Simulation summary

orthorhombic PtGa in Pnma, (001) surface / DFT (r2SCAN) / surface energy γ 1.06 J m⁻²